Computed values

In-Ga-Zn oxide (amorphous, 2:3:1 metal atomic ratio), O atom (bonded to 2 Ga and 1 Zn; 3.10 Å from the defect) at an O vacancy (charge +2; the missing O was bonded to 1 In and 2 Ga; nearest metals Ga at 2.3 Å, Ga at 2.4 Å, In at 2.6 Å, Zn at 2.8 Å and Ga at 3.1 Å) / r²SCAN (remark: not checked against measurements; a learned potential made the glass; includes a lasting rearrangement of the glass; without the cell's charged background, about 0.2 eV higher per unit of positive charge; with the core hole its sign may differ) / initial-state O 1s core-level shift (CLS) from the mean O binding energy in the defect-free film: -0.01 eV / ΔEB(O 1s, initial state) with respect to the same site in the defect-free cell: -0.11 eV
amorphous In-Zn mixed oxide with a molar In-to-Zn ratio of 1:2, O atom (bonded to 1 In and 2 Zn; 3.99 Å from the defect) at an O vacancy holding one H (charge +1; as H on metal; the missing O was bonded to 1 In and 3 Zn; nearest metals Zn at 1.7 Å, Zn at 2.0 Å, Zn at 2.3 Å, In at 2.8 Å and In at 3.1 Å) / r²SCAN (remark: not checked against measurements; a learned potential made the glass; includes a lasting rearrangement of the glass; without the cell's charged background, about 0.2 eV higher per unit of positive charge; with the core hole its sign may differ) / initial-state O 1s core-level shift (CLS) from the mean O binding energy in the defect-free film: -0.58 eV / ΔEB(O 1s, initial state) with respect to the same site in the defect-free cell: -0.05 eV
non-crystalline InGaZnO₄, O atom (bonded to 1 In, 1 Ga and 2 Zn; 2.92 Å from the defect) at an O vacancy with one H 4.2 Å away (charge -1; as H on metal; the missing O was bonded to 2 In, 1 Ga and 1 Zn; the metals nearest to the vacant site are In at 1.6 Å, In at 2.0 Å, Zn at 2.2 Å, Ga at 3.3 Å and Ga at 3.4 Å) / r²SCAN (remark: not checked against measurements; a learned potential made the glass; metals trap two of the electrons, and in HSE06 such forms are almost never as stable as charge +1; without the cell's charged background, about 0.2 eV higher per unit of positive charge; with the core hole its sign may differ) / initial-state O 1s core-level shift (CLS) from the mean O binding energy in the defect-free film: -0.04 eV / ΔEB(O 1s, initial state) with respect to the same site in the defect-free cell: -0.09 eV
amorphous In-Ga mixed oxide with a molar In-to-Ga ratio of 1:2, O atom (bonded to 3 In and 1 Ga; 3.26 Å from the defect) at an O vacancy holding one H (charge -1; as H on metal; the missing O was bonded to 2 In and 2 Ga; nearest metals In at 1.8 Å, Ga at 2.0 Å, In at 2.1 Å, Ga at 2.5 Å and Ga at 3.7 Å) / r²SCAN (remark: not checked against measurements; a learned potential made the glass; metals trap two of the electrons, and in HSE06 such forms are almost never as stable as charge +1; without the cell's charged background, about 0.2 eV higher per unit of positive charge; with the core hole its sign may differ) / initial-state O 1s core-level shift (CLS) from the mean O binding energy in the defect-free film: -0.33 eV / ΔEB(O 1s, initial state) with respect to the same site in the defect-free cell: -0.15 eV
amorphous Ga-Zn mixed oxide with a molar Ga-to-Zn ratio of 2:1, O atom (bonded to 2 Ga and 1 Zn; 2.95 Å from the defect) at an O vacancy holding two H (charge 0; as two H on metals; the missing O was bonded to 2 Ga and 1 Zn; nearest metals Ga at 1.7 Å, Ga at 1.9 Å, Zn at 2.0 Å, Zn at 3.0 Å and Ga at 3.1 Å) / r²SCAN (remark: not checked against measurements; a learned potential made the glass; with the core hole its sign may differ) / initial-state O 1s core-level shift (CLS) from the mean O binding energy in the defect-free film: -0.04 eV / ΔEB(O 1s, initial state) with respect to the same site in the defect-free cell: 0.02 eV
amorphous In-Ga mixed oxide with a molar In-to-Ga ratio of 1:1, O atom (bonded to 1 In and 3 Ga; to 1 In and 2 Ga without the defect; 3.71 Å from the defect) at an O vacancy holding one H (charge -1; as H on metal; the missing O was bonded to 3 In and 1 Ga; nearest metals Ga at 1.9 Å, In at 2.4 Å, In at 2.6 Å, In at 2.7 Å and In at 3.1 Å) / r²SCAN (remark: not checked against measurements; a learned potential made the glass; it may ionize in a larger cell; metals trap two of the electrons, and in HSE06 such forms are almost never as stable as charge +1; includes a lasting rearrangement of the glass; without the cell's charged background, about 0.2 eV higher per unit of positive charge; with the core hole its sign may differ) / initial-state O 1s core-level shift (CLS) from the mean O binding energy in the defect-free film: -0.15 eV / ΔEB(O 1s, initial state) with respect to the same site in the defect-free cell: 0.34 eV
amorphous In-Ga mixed oxide with a molar In-to-Ga ratio of 2:1, O atom (bonded to 2 In and 2 Ga; 3.51 Å from the defect) at an O vacancy (charge 0; the missing O was bonded to 4 In; nearest metals In at 1.8 Å, In at 1.9 Å, In at 2.4 Å, In at 2.5 Å and Ga at 3.5 Å) / r²SCAN (remark: not checked against measurements; a learned potential made the glass; with the core hole its sign may differ) / initial-state O 1s core-level shift (CLS) from the mean O binding energy in the defect-free film: 0.33 eV / ΔEB(O 1s, initial state) with respect to the same site in the defect-free cell: -0.20 eV
amorphous Ga-Zn mixed oxide with a molar Ga-to-Zn ratio of 1:2, O atom (bonded to 2 Ga and 1 Zn; to 1 Ga and 2 Zn without the defect; 3.90 Å from the defect) at an O vacancy (charge +2; the missing O was bonded to 1 Ga and 2 Zn; nearest metals Zn at 1.9 Å, Ga at 2.2 Å, Zn at 2.6 Å, Ga at 3.2 Å and Ga at 3.9 Å) / r²SCAN (remark: not checked against measurements; a learned potential made the glass; includes a lasting rearrangement of the glass; without the cell's charged background, about 0.2 eV higher per unit of positive charge; with the core hole its sign may differ) / initial-state O 1s core-level shift (CLS) from the mean O binding energy in the defect-free film: 0.60 eV / ΔEB(O 1s, initial state) with respect to the same site in the defect-free cell: 0.74 eV